Relaxed structures from a DFT study of interstitial F at the coincidence interface of Al3Sc(111) with N-terminated wurtzite AlN(000-1)

They can include metastable forms and reference structures, such as a clean host or a free molecule. Learned potentials proposed many of the starting structures, and made any amorphous part.

A slab (Al133FN52Sc27, net moment 7.2 μB), relaxed in r2SCAN with the first 42 atoms held:
213
Lattice="11.5584 0 0 -5.7792 10.0099 0 0 0 37.7" pbc="T T F"
N 8.093 0.797 13.529
N -0.288 1.554 13.53
Al 9.463 2.091 13.466
N 9.018 3.924 13.533
N 5.02 0.044 13.587
N 2.839 2.342 13.647
N 5.932 3.157 13.574
N 0.586 4.606 13.583
N 3.678 5.422 13.57
N 6.767 6.238 13.65
N -1.651 6.96 13.588
N 1.432 7.695 13.643
N 4.521 8.515 13.576
N -3.883 9.276 13.588
Al 3.24 0.523 14.183
Al 6.345 1.363 14.18
Al 1.031 2.829 14.208
Al 4.173 3.673 14.19
Al 7.252 4.425 14.202
Al -1.172 5.153 14.186
Al 1.919 5.875 14.188
Al 4.947 6.727 14.184
Al -3.413 7.491 14.183
Al -0.34 8.261 14.179
Al 2.761 9.023 14.195
Al 5.872 9.765 14.184
Al -2.12 7.066 16.731
Al -3.563 9.593 16.725
Al -0.656 9.577 16.728
Al 6.552 2.018 16.8
Al 0.74 2.106 16.828
Sc 3.612 2.074 16.824
Al 5.075 4.538 16.765
Al 7.989 4.525 16.83
Al -0.712 4.599 16.801
Al 2.209 4.629 16.763
Sc 6.587 7.032 16.822
Sc 0.801 7.121 16.827
Al 3.72 7.064 16.758
Al 2.271 9.589 16.826
Al 5.16 9.605 16.795
Sc 9.444 2.069 16.915
F 5.005 0.049 4.384
Al 5.005 0.046 6.061
N 3.224 0.554 6.503
N 6.341 1.321 6.53
N 4.118 3.63 6.54
N 4.998 6.72 6.55
N -3.445 7.487 6.547
N -0.335 8.255 6.505
N 2.777 9.029 6.55
N 7.233 4.396 6.569
N -1.228 5.166 6.572
N 1.877 5.938 6.55
N 0.998 2.846 6.716
N 5.885 9.809 6.723
N 9.457 2.093 6.848
Al 8.133 0.774 6.894
Al -0.31 1.576 6.885
Al 2.772 2.373 6.877
Al 5.9 3.151 6.865
Al 8.995 3.913 6.865
Al 0.511 4.614 6.875
Al 3.672 5.39 6.882
Al 6.794 6.148 6.868
Al -1.645 6.931 6.88
Al 1.472 7.785 6.868
Al 4.533 8.566 6.871
Al -3.923 9.306 6.893
N 2.843 2.316 8.822
N 5.895 3.112 8.818
N 0.586 4.706 8.829
N 3.67 5.431 8.816
N 6.77 6.245 8.804
N -1.675 6.996 8.812
N 1.418 7.707 8.8
N 4.527 8.449 8.828
N -3.825 9.256 8.82
N 5.015 0.026 8.881
N 8.072 0.786 8.897
Al 9.428 2.103 8.856
N 9.002 3.933 8.928
N -0.339 1.579 9.078
Al 1.048 2.879 9.129
Al 5.9 9.743 9.122
Al 7.213 4.423 9.215
Al -1.197 5.198 9.231
Al 2.758 8.99 9.226
Al 3.262 0.536 9.273
Al 6.306 1.319 9.265
Al 4.129 3.615 9.259
Al 1.893 5.95 9.304
Al 4.999 6.71 9.305
Al -3.432 7.486 9.306
Al -0.336 8.263 9.264
N 1.07 2.884 11.146
N 5.906 9.721 11.133
N 3.223 0.546 11.217
N 6.305 1.34 11.197
N 4.125 3.636 11.194
N 7.199 4.447 11.173
N -1.18 5.199 11.176
N 1.906 5.942 11.217
N 5.004 6.702 11.217
N -3.434 7.47 11.223
N -0.322 8.248 11.211
N 2.759 8.982 11.178
Al -0.295 1.562 11.275
Al 8.073 0.773 11.547
N 9.432 2.096 11.452
Al 8.998 3.947 11.522
Al 5.002 0.04 11.646
Al 5.904 3.141 11.648
Al 0.579 4.631 11.644
Al 4.55 8.511 11.637
Al -3.899 9.277 11.65
Al 2.8 2.35 11.653
Al 3.676 5.419 11.661
Al 6.773 6.216 11.685
Al -1.649 6.963 11.662
Al 1.442 7.718 11.678
Sc 0.804 0.43 19.224
Al 3.675 0.388 19.169
Sc 6.567 0.367 19.22
Al 9.47 0.384 19.204
Al -0.663 2.932 19.207
Al 2.205 2.934 19.172
Al 5.118 2.895 19.152
Al 7.973 2.898 19.206
Sc -2.149 5.419 19.226
Al 0.765 5.407 19.151
Sc 3.669 5.409 19.227
Al 6.542 5.382 19.173
Al -3.548 7.926 19.17
Al -0.685 7.912 19.167
Al 2.255 7.909 19.171
Al 5.119 7.925 19.15
Al -0.655 1.239 21.569
Al 2.224 1.242 21.558
Al 5.112 1.232 21.55
Al 8.004 1.233 21.565
Al -2.116 3.748 21.571
Al 3.665 3.745 21.558
Sc 6.546 3.734 21.558
Sc 0.78 3.753 21.553
Al -3.561 6.241 21.565
Al -0.672 6.244 21.555
Al 2.233 6.241 21.559
Al 5.116 6.24 21.565
Al -4.995 8.748 21.561
Sc -2.108 8.744 21.551
Al 0.783 8.74 21.553
Sc 3.675 8.739 21.554
Al 0.778 2.072 23.922
Sc 3.669 2.074 23.916
Al 6.563 2.082 23.933
Sc 9.451 2.074 23.934
Al -0.666 4.571 23.933
Al 2.228 4.577 23.924
Al 5.112 4.578 23.924
Al 8.001 4.572 23.931
Al -2.112 7.071 23.919
Sc 0.783 7.077 23.913
Al 3.678 7.07 23.917
Sc 6.562 7.074 23.943
Al -3.559 9.578 23.911
Al -0.661 9.584 23.914
Al 2.229 9.583 23.924
Al 5.118 9.581 23.92
Sc 0.779 0.396 26.279
Al 3.664 0.387 26.256
Sc 6.568 0.419 26.255
Al 9.461 0.417 26.312
Al -0.682 2.896 26.32
Al 2.233 2.894 26.29
Al 5.124 2.931 26.284
Al 8.001 2.917 26.328
Sc -2.107 5.403 26.289
Al 0.785 5.42 26.28
Sc 3.674 5.414 26.299
Al 6.566 5.382 26.318
Al -3.543 7.907 26.308
Al -0.673 7.915 26.258
Al 2.242 7.915 26.266
Al 5.119 7.912 26.306
Al 4.996 1.31 28.488
Al 0.789 8.654 28.482
Sc 0.793 3.745 28.601
Al -0.647 6.255 28.64
Al 2.192 1.216 28.688
Al 8.141 1.334 28.685
Al 3.66 3.788 28.71
Al -3.541 6.206 28.682
Al 2.245 6.241 28.685
Al 5.107 6.225 28.694
Al -4.977 8.747 28.67
Sc 3.658 8.748 28.656
Sc -2.057 8.771 28.685
Al -0.66 1.234 28.787
Al -2.081 3.738 28.801
Sc 6.535 3.712 28.789
Al 6.39 0.341 30.503
Sc 3.806 2 30.96
Al -0.47 4.676 31.027
Al -2.129 6.825 30.954
Al 3.697 7.025 31.03
Sc 6.577 6.996 31.01
Sc 0.781 7.275 30.952
Al 5.253 9.571 30.978
Al 0.846 2.034 31.055
Al 4.908 4.648 31.141
Al -3.651 9.584 31.085
Al 2.223 4.59 31.157

A slab (Al133N52Sc27, net moment 6.4 μB), relaxed in r2SCAN with the first 42 atoms held:
212
Lattice="11.5584 0 0 -5.7792 10.0099 0 0 0 37.7" pbc="T T F"
N 8.093 0.797 13.529
N -0.288 1.554 13.53
Al 9.463 2.091 13.466
N 9.018 3.924 13.533
N 5.02 0.044 13.587
N 2.839 2.342 13.647
N 5.932 3.157 13.574
N 0.586 4.606 13.583
N 3.678 5.422 13.57
N 6.767 6.238 13.65
N -1.651 6.96 13.588
N 1.432 7.695 13.643
N 4.521 8.515 13.576
N -3.883 9.276 13.588
Al 3.24 0.523 14.183
Al 6.345 1.363 14.18
Al 1.031 2.829 14.208
Al 4.173 3.673 14.19
Al 7.252 4.425 14.202
Al -1.172 5.153 14.186
Al 1.919 5.875 14.188
Al 4.947 6.727 14.184
Al -3.413 7.491 14.183
Al -0.34 8.261 14.179
Al 2.761 9.023 14.195
Al 5.872 9.765 14.184
Al -2.12 7.066 16.731
Al -3.563 9.593 16.725
Al -0.656 9.577 16.728
Al 6.552 2.018 16.8
Al 0.74 2.106 16.828
Sc 3.612 2.074 16.824
Al 5.075 4.538 16.765
Al 7.989 4.525 16.83
Al -0.712 4.599 16.801
Al 2.209 4.629 16.763
Sc 6.587 7.032 16.822
Sc 0.801 7.121 16.827
Al 3.72 7.064 16.758
Al 2.271 9.589 16.826
Al 5.16 9.605 16.795
Sc 9.444 2.069 16.915
N 3.239 0.545 6.543
N 4.13 3.628 6.541
N 1.893 5.927 6.54
N 5.012 6.713 6.519
N -3.438 7.475 6.545
N -0.328 8.249 6.514
N 6.351 1.315 6.574
N 1.002 2.843 6.577
N 7.239 4.399 6.563
N -1.216 5.168 6.567
N 2.788 9.017 6.562
N 5.894 9.796 6.611
Al 5.069 0.014 6.84
N 9.462 2.093 6.818
Al 6.744 6.163 6.84
Al 4.618 8.489 6.85
Al 8.092 0.834 6.879
Al -0.296 1.565 6.857
Al 2.737 2.358 6.863
Al 5.957 3.091 6.851
Al 8.993 3.904 6.869
Al 0.543 4.594 6.858
Al 3.722 5.468 6.861
Al -1.609 6.979 6.853
Al 1.392 7.747 6.856
Al -3.932 9.289 6.876
N 4.98 0.032 8.813
Al 9.462 2.087 8.832
N 2.837 2.329 8.798
N 5.879 3.147 8.814
N 0.579 4.687 8.81
N 3.656 5.401 8.804
N 6.799 6.238 8.805
N -1.678 6.967 8.811
N 1.467 7.715 8.796
N 4.523 8.497 8.818
N -3.839 9.263 8.814
N 8.105 0.761 8.893
N 9.011 3.92 8.907
N -0.301 1.577 8.961
Al 6.314 1.327 9.188
Al 1.041 2.87 9.19
Al 7.219 4.434 9.217
Al 5.004 6.712 9.208
Al -0.332 8.25 9.204
Al 5.897 9.765 9.177
Al 3.243 0.543 9.295
Al 4.126 3.623 9.292
Al -1.198 5.189 9.254
Al 1.9 5.938 9.291
Al -3.429 7.477 9.295
Al 2.779 8.99 9.296
N 3.226 0.551 11.218
N 6.31 1.338 11.155
N 1.068 2.872 11.162
N 4.124 3.632 11.208
N 7.209 4.441 11.174
N -1.177 5.193 11.184
N 1.902 5.938 11.208
N 5.003 6.705 11.174
N -3.43 7.476 11.219
N -0.318 8.251 11.178
N 2.762 8.98 11.21
N 5.909 9.737 11.153
Al 8.073 0.779 11.543
Al -0.273 1.556 11.467
N 9.45 2.093 11.458
Al 9.001 3.944 11.538
Al 5.015 0.04 11.64
Al 5.912 3.134 11.642
Al 4.556 8.5 11.64
Al 2.809 2.349 11.679
Al 0.581 4.635 11.655
Al 3.682 5.428 11.652
Al 6.77 6.217 11.664
Al -1.645 6.969 11.654
Al 1.435 7.714 11.678
Al -3.89 9.272 11.657
Sc 0.806 0.429 19.223
Al 3.676 0.388 19.168
Sc 6.567 0.367 19.22
Al 9.471 0.384 19.203
Al -0.662 2.932 19.206
Al 2.207 2.934 19.171
Al 5.119 2.895 19.151
Al 7.976 2.897 19.205
Sc -2.148 5.419 19.225
Al 0.766 5.408 19.151
Sc 3.67 5.41 19.225
Al 6.543 5.381 19.173
Al -3.547 7.926 19.17
Al -0.683 7.912 19.167
Al 2.255 7.909 19.17
Al 5.121 7.923 19.151
Al 5.113 1.232 21.55
Sc -2.107 8.744 21.55
Al -0.654 1.238 21.568
Al 2.225 1.242 21.558
Al 8.005 1.233 21.564
Al -2.115 3.748 21.57
Al 3.666 3.745 21.557
Sc 6.548 3.733 21.557
Sc 0.782 3.752 21.551
Al -3.56 6.241 21.564
Al -0.671 6.244 21.554
Al 2.234 6.241 21.558
Al 5.117 6.24 21.564
Al -4.993 8.748 21.56
Al 0.784 8.74 21.553
Sc 3.677 8.739 21.552
Al 0.779 2.071 23.921
Sc 3.671 2.074 23.916
Al 6.564 2.081 23.932
Sc 9.452 2.074 23.934
Al -0.664 4.571 23.932
Al 2.23 4.577 23.922
Al 5.114 4.578 23.923
Al 8.003 4.572 23.93
Al -2.111 7.071 23.918
Sc 0.784 7.077 23.912
Al 3.679 7.07 23.916
Sc 6.564 7.073 23.943
Al -3.557 9.578 23.91
Al -0.659 9.583 23.913
Al 2.231 9.583 23.923
Al 5.12 9.581 23.919
Sc 0.781 0.395 26.278
Al 3.665 0.386 26.254
Sc 6.569 0.419 26.254
Al 9.463 0.417 26.311
Al -0.681 2.895 26.318
Al 2.234 2.894 26.289
Al 5.125 2.931 26.283
Al 8.002 2.917 26.326
Sc -2.106 5.403 26.289
Al 0.786 5.419 26.279
Sc 3.675 5.414 26.298
Al 6.568 5.382 26.317
Al -3.541 7.906 26.308
Al -0.671 7.915 26.257
Al 2.243 7.915 26.265
Al 5.121 7.911 26.305
Al 4.997 1.31 28.487
Al 0.79 8.654 28.481
Sc 0.795 3.745 28.6
Al -0.645 6.255 28.64
Al 2.193 1.215 28.687
Al 8.142 1.334 28.684
Al 3.661 3.788 28.709
Al -3.539 6.206 28.681
Al 2.246 6.241 28.685
Al 5.109 6.225 28.694
Al -4.976 8.747 28.669
Sc 3.659 8.747 28.655
Sc -2.056 8.771 28.684
Al -0.659 1.234 28.786
Al -2.08 3.737 28.801
Sc 6.536 3.712 28.788
Al 6.391 0.342 30.502
Sc 3.806 2.001 30.959
Al -0.468 4.676 31.026
Al -2.127 6.826 30.953
Al 3.698 7.026 31.03
Sc 6.578 6.996 31.009
Sc 0.782 7.276 30.952
Al 5.254 9.571 30.977
Al 0.846 2.034 31.055
Al 4.909 4.649 31.139
Al -3.65 9.584 31.084
Al 2.224 4.59 31.155
